Calculated properties

| Crystal | Symmetry | Case | Theory | Result |
|---|---|---|---|---|
| double perovskite Sr2MgWO6 | I4/m | - | r²SCAN | atomic volume 12 Å^3/atom |
| ordered Hg0.5Cd0.5I2 | P-4m2 | - | r²SCAN | conduction-band density of states effective mass 0.28 mₑ; electron effective mass in the lightest direction 0.28 mₑ; effective electron mass mn* in the direction of largest mass 0.35 mₑ; energy of the next band above the CBM at the same k-point, relative to the CBM 1.49 eV; m*_DOS,h 2.49 mₑ; hole effective mass in the lightest direction 1.15 mₑ |
| K3RhH4F10 | P-1 | - | r2SCAN+rVV10 | atomic volume 14 Å^3/atom |
| InSnCl3 | Cmc21 | - | an independent-particle absorption spectrum (r2SCAN+rVV10, shifted to HSE06's gap) | birefringence at 589 nm 0.023; RI at 589 nm 2.41; theoretical energy of the absorption threshold above the fundamental gap 0.09 eV |
| BiSbI2 | C2/m | - | r2SCAN+rVV10 | mh* along the heaviest direction 0.95 mₑ; splitting between the top two valence bands at the VBM 0.66 eV; minimum CB to CB+1 separation ΔE_min around the CBM 0.23 eV; smallest energy separation to the next band among states near the valence band maximum 0.53 eV; larger of the average electron and hole effective masses 0.56 mₑ |
| CsPbI3 | Cmcm | - | r2SCAN+rVV10 | theoretical band-gap energy 2.7 eV |
| CsKO | F-43m | - | r²SCAN | magnetization M 0.0 μ_B/atom |
| PdTeBr2 | P-1 | - | r2SCAN+rVV10 | density 6.09 g/cm^3; E_hull (compound itself excluded from the hull) -5 meV/atom; cohesion energy 2.91 eV atom⁻¹ |
| Bi2CdTe3 | P-3m1 | - | r²SCAN | magnetization M 0.0 μ_B/atom |
| Ca2TiGeO6 | P2_1/m | - | r2SCAN, of the electrons alone, at long wavelengths | optical refractive index 2.181; linear birefringence 0.037 |
| MgTcB4 | Cmmm | - | time-dependent LDA | TDDFT principal electron energy-loss peak position 21.9 eV |
| Y5RuGa | P-1 | pair: Ga Ru | PET-MAD scaled to r2SCAN, in a cluster expansion on structures that the potential relaxed and DFT didn't | order–disorder transition temperature from an MLIP-based cluster expansion scaled to DFT 526 K; onset temperature of the fully disordered phase (DFT-scaled ML-potential cluster expansion) 571 K; degree of antisite disorder at T = 1000 K from an ML-potential cluster expansion rescaled to DFT 49.9 %; chemical ordering energy from a cluster expansion fitted to a machine-learning potential and rescaled to DFT 15 meV/atom |